Simulation summary

formula  space group  method  theoretical band-gap energy [eV]
NiCo2Si2  P3m1  hybrid DFT (HSE06)  0.00